α-cristobalite SiO2(101) surface with 4.9 single silanol groups per nm², C atom (in C5H12CuNO; bonded to H, O and 2 C) of the adsorbed product of the step O-H* + Cu(dmap)2 → O-Cu(dmap)* + Hdmap (dmap = 1-dimethylamino-2-propoxo), areal coverage of 0.61 per square nanometer by r2SCAN+rVV10 (remark: the product may have lower forms) -> carbon–hydrogen bond length 1.10 angstrom, carbon–oxygen bond length 1.41 angstrom, carbon–carbon bond length 1.52 angstrom, height relative to the topmost heavy atom of the surface before adsorption 2.5 angstrom